crystal & case & method & remark & Ga 2p3/2 binding energy shift relative to the substrate peak [eV] & ΔBE_initial(Ga 2p3/2) vs. substrate peak [eV] & final-state term of ΔE$_B$(Ga 2p3/2) relative to the substrate peak [eV] \\
\hline
OH-terminated amorphous InGaZnO$_4$ (6.9 OH nm⁻²) & surface Ga atom (bonded to 3 O, and to Br of the adsorbate; 1.1 Å below the adsorbate-free surface's top heavy atom) beside reacted HBr (split into Br (on Ga) and H (on O)), adsorption density 0.86 nm⁻² & r2SCAN ΔSCF on r2SCAN+rVV10 geometries & its lab check passed, but had no case like this; one small patch, and a learned potential made the glass; the surface is metastable, as it has a lower form; other products may be lower & 0.73 & 0.50 & 0.23 \\
bare GaN(10-10) surface & surface Ga atom (bonded to 3 N; 0.3 Å below the surface's top heavy atom; one of 6 alike) & r2SCAN ΔSCF on r2SCAN+rVV10 geometries & its lab check passed, but had no case like this & 0.65 & 0.68 & -0.03 \\